Calculated properties

We ran PBEsol on r2SCAN geometries on amorphous Pd₇₈Cu₆Si₁₆ with one Pd atom replaced by Tl (site average) (remark: not checked against measurements; a learned potential made the glass; only 2 sites gave a value; sites were chosen for an easy hop of the host's atom) and found that its ΔE‡ for the hop into a neighboring Pd vacancy is 0.33 eV. When amorphous Pd₈₀Si₂₀ with one Pd atom replaced by Rh (site average) is calculated with RPBE on r2SCAN geometries (remark: not checked against measurements; a learned potential made the glass; some hops end in hardly any well; other atoms move most in some hops; some hops don't start from their lowest state; sites were chosen for an easy hop of the host's atom), the ΔE‡ for the hop into a neighboring Pd vacancy is 0.26 eV. We ran RPBE on r2SCAN geometries on amorphous Pd₇₈Cu₆Si₁₆ with one Pd atom replaced by Pt (site average) (remark: not checked against measurements; a learned potential made the glass; some hops end in hardly any well; sites were chosen for an easy hop of the host's atom) and found that its ΔE‡ for the hop into a neighboring Pd vacancy is 0.39 eV. We ran PBEsol on r2SCAN geometries on amorphous Pd₇₈Cu₆Si₁₆ with one Pd atom replaced by Au (site average) (remark: not checked against measurements; a learned potential made the glass; some hops end in hardly any well; sites were chosen for an easy hop of the host's atom) and found that its ΔE‡ for the hop into a neighboring Pd vacancy is 0.28 eV. When amorphous Pd₈₀Si₂₀ with one Pd atom replaced by Al (site average) is calculated with RPBE on r2SCAN geometries (remark: not checked against measurements; a learned potential made the glass; some hops end in hardly any well; sites were chosen for an easy hop of the host's atom), the ΔE‡ for the hop into a neighboring Pd vacancy is 0.19 eV.